* BaPtN in P42/mmc, Pb substituting for Pt, 1 in 8: SCAN (remark: doubtful: it includes the strain energy of another functional's geometry) substitution energy E_sub 3.19 eV
* AgZn4In in F-43m, Ga substituting for Zn, 1 in 16: PET-OMAD-S (machine-learned potential) substitution energy E_sub 0.48 eV
* Ga7P6As in R3, No. 146, Si-on-Ga substitution (site 3 of 3), on 1 of 14 sublattice sites: r2SCAN substitution energy E_sub 1.74 eV
* Cu3AsS2Se2 in Fmm2, No. 42, W-on-As substitution, on 1 of 4 sublattice sites: PBEsol substitution energy E_sub -0.31 eV
* intermetallic GdAgCu4 in F-43m, No. 216, Au-on-Cu substitution, on 1 of 16 sublattice sites: r2SCAN (remark: doubtful: it includes the strain energy of another functional's geometry) substitution energy E_sub -0.60 eV
* Ir2BaBP in I4mm, No. 107, C-on-B substitution, on 1 of 5 sublattice sites: r²SCAN+SOC substitution energy E_sub 1.90 eV
* In6N2P3As in P3m1, No. 156, Se-on-P substitution (site 1 of 3), on 1 of 9 sublattice sites: r²SCAN+rVV10 substitution energy E_sub -0.61 eV
* TiSnTaSe6 in P3m1, Al substituting for Sn, 1 in 4: r²SCAN+D3(BJ) substitution energy E_sub -1.14 eV